| crystal | symmetry | case | theory | result | lab value |
|---|---|---|---|---|---|
| ThCu₂K₂S₄ | No. 12 | - | r2SCAN | calculated density 4.50 g/cm^3; ΔE vs. competing phases 1 meV atom⁻¹; cohesive energy of the solid 4.45 eV per atom | - |
| TiAu₃Te₄ | No. 215 | - | r²SCAN+rVV10 | calculated density 8.18 g/cm^3; ΔE vs. competing phases 57 meV atom⁻¹; cohesive energy of the solid 3.55 eV per atom; D(E_F) 0.64 per eV per atom | - |
| Li24TiNb7O32 | Cm | - | r2SCAN | calculated density 3.88 g/cm^3; ΔE vs. competing phases 17 meV atom⁻¹; cohesive energy of the solid 5.39 eV per atom | - |
| TaTiSe | No. 129 | - | r²SCAN+rVV10 | calculated density 9.17 g/cm^3; ΔE vs. competing phases 339 meV atom⁻¹; cohesive energy of the solid 5.86 eV per atom; D(E_F) 0.52 per eV per atom | - |
| ZnAuSr₂ | No. 38 | - | r²SCAN+rVV10 | calculated density 6.12 g/cm^3; ΔE vs. competing phases 8 meV atom⁻¹; cohesive energy of the solid 2.84 eV per atom; D(E_F) 0.62 per eV per atom | - |
| AlCd₂AgSe₄ | No. 121 | - | r2SCAN | calculated density 5.26 g/cm^3; ΔE vs. competing phases -1 meV atom⁻¹; cohesive energy of the solid 3.10 eV per atom | - |
| LaI₃ (lanthanum triiodide) | No. 63 | - | r²SCAN+rVV10 | calculated density 5.52 g/cm^3; ΔE vs. competing phases -187 meV atom⁻¹; cohesive energy of the solid 3.92 eV per atom | density 5.6 g/cm³ (orthorhombic, 298 K), cohesive energy 3.67 eV per atom (heats of formation) |
| La17BiSc6O36 | P1 | - | HSE06 | calculated density 5.77 g/cm^3; ΔE vs. competing phases 40 meV atom⁻¹ | - |
| Ga₃Lu₅ | No. 193 | - | r2SCAN | calculated density 9.44 g/cm^3; ΔE vs. competing phases 22 meV atom⁻¹; cohesive energy of the solid 4.32 eV per atom; D(E_F) 1.10 per eV per atom | - |
| Al₂Ca₃Si₂ | No. 71 | - | r2SCAN | calculated density 2.23 g/cm^3; ΔE vs. competing phases 6 meV atom⁻¹; cohesive energy of the solid 3.75 eV per atom; D(E_F) 0.24 per eV per atom | - |
| SrRh2Si2 | I4/mmm | - | r2SCAN | calculated density 6.46 g/cm^3; ΔE vs. competing phases -108 meV atom⁻¹; cohesive energy of the solid 5.39 eV per atom; D(E_F) 0.26 per eV per atom | - |
| BiCaO₂Cl | No. 11 | - | r2SCAN | calculated density 5.31 g/cm^3; ΔE vs. competing phases -63 meV atom⁻¹; cohesive energy of the solid 4.50 eV per atom | - |
| spinel Rh₂MnO₄ | - | - | r²SCAN+rVV10 | calculated density 6.82 g/cm^3; ΔE vs. competing phases 69 meV atom⁻¹; cohesive energy of the solid 5.06 eV per atom | - |
| Li3GdBr6 | C2 | - | r²SCAN+rVV10 | calculated density 4.22 g/cm^3; ΔE vs. competing phases 16 meV atom⁻¹; cohesive energy of the solid 3.68 eV per atom | - |
| Nd5ErS8 | I-4 | - | r²SCAN+rVV10 | calculated density 6.20 g/cm^3; ΔE vs. competing phases 64 meV atom⁻¹; D(E_F) 0.64 per eV per atom | - |
| AgSm₃N | No. 74 | - | r2SCAN | calculated density 8.16 g/cm^3; ΔE vs. competing phases -16 meV atom⁻¹; D(E_F) 0.70 per eV per atom | - |
| ZnNiGd | No. 62 | - | r2SCAN | calculated density 8.75 g/cm^3; ΔE vs. competing phases -1 meV atom⁻¹; cohesive energy of the solid 3.77 eV per atom; D(E_F) 0.67 per eV per atom | - |
| AlCu₁₆Y₂ | No. 160 | - | r2SCAN | calculated density 7.88 g/cm^3; ΔE vs. competing phases 18 meV atom⁻¹; cohesive energy of the solid 4.05 eV per atom; D(E_F) 0.48 per eV per atom | - |
| Y₂PI₂ | No. 166 | - | r²SCAN+rVV10 | calculated density 5.04 g/cm^3; ΔE vs. competing phases -98 meV atom⁻¹; cohesive energy of the solid 4.80 eV per atom; D(E_F) 0.28 per eV per atom | - |
| Co₂P (dicobalt phosphide) | No. 174 | - | r2SCAN | calculated density 7.77 g/cm^3; ΔE vs. competing phases 59 meV atom⁻¹; cohesive energy of the solid 4.68 eV per atom; D(E_F) 0.16 per eV per atom | Co2P (Pnma): density 7.55 g/cm³ (X-ray) |
| Ti2Ga | P63/mmc | - | r2SCAN | calculated density 5.68 g/cm^3; ΔE vs. competing phases -6 meV atom⁻¹; cohesive energy of the solid 4.53 eV per atom; D(E_F) 0.70 per eV per atom | - |
| ThB₄ (thorium tetraboride) | No. 127 | - | r²SCAN+rVV10 | calculated density 8.45 g/cm^3; ΔE vs. competing phases -139 meV atom⁻¹; cohesive energy of the solid 6.98 eV per atom; D(E_F) 0.21 per eV per atom | density 8.45 g/cm³ (tetragonal), cohesive energy 6.38 eV per atom (tetragonal, atomization energy from thermochemical data at 298 K) |
| Ca₁₂Al₁₄O₃₃ (C12A7) | No. 82 | - | r2SCAN | calculated density 2.69 g/cm^3; ΔE vs. competing phases 17 meV atom⁻¹; cohesive energy of the solid 6.16 eV per atom | Ca12Al14O33 (mayenite, I-43d): density 2.68 g/cm³ (calculated from X-ray cell) |
| MgHf16Zr16N32 | R3m | no spin | r2SCAN | calculated density 10.16 g/cm^3; cohesive energy of the solid 7.08 eV per atom; D(E_F) 0.30 per eV per atom | - |